Computed values

Formula, Space group, Theory, Cell volume per atom [A^3/atom]
In2CdSr3, P4/mmm, PET-OMat-S (machine-learned potential), 34